Calculated properties

[r2SCAN] CsLa₄Ni₉ZnGe₁₀ in Cc: atomic volume = 18.8 Å³/atom
[r2SCAN] CaYSi₂Te₆ in R3: atomic volume = 33.7 Å³/atom
[r2SCAN] Pb3As2S8 in R-3c: atomic volume = 26.3 Å³/atom
[r2SCANh] Mg₂₃SnMo₈N₃₂ in Cm: computed bandgap = 2.03 eV
[r2SCAN] alpha-RhBi₄, (211) face: r2SCAN-calculated energy of nondissociative adsorption of CH₄ = -0.18 eV
[r2SCAN] AgNb₃Se₆ in Cmc2₁ (remark: the magnetic order is undecided): magnetic moment = 0.00 μ_B/atom
[the study of a defect in HSE06 (on r2SCAN+rVV10's structures)] ordered Cs₀.₅Na₀.₅F in Pnma, H interstitial defect (Hᵢ): depth of the hydrogen interstitial donor level below the conduction band edge, from HSE06 = 2.29 eV, defect acceptor ionization energy EA − EV calculated with HSE06 = 5.70 eV, HSE06 depth of the defect's deepest level from the nearer band edge = 2.29 eV
[HSE06] Na₆Ag₄Mg₅Si₅O₂₀ in I4̄: computed bandgap = 3.50 eV
[PBEsol] CdTe2 in Pnnm: bulk elastic modulus = 44 GPa
[r2SCAN] Pb₃CdRu₄O₁₄ in Pmna: atomic volume = 12.3 Å³/atom
[r2SCAN] CuAlO₂ (copper aluminum oxide) in P4₁2₁2: ρ = 4.33 g/cc, formation energy ΔEcp relative to the most competing phases = 188 meV per atom, E_coh = 5.39 eV per atom [expt.: CuAlO2 (rhombohedral, R-3m): density = 5.104 g/cm³ (X-ray)]
[r2SCAN+rVV10] Mg2CdBeS4 in Pmn21: atomic volume = 20.7 Å³/atom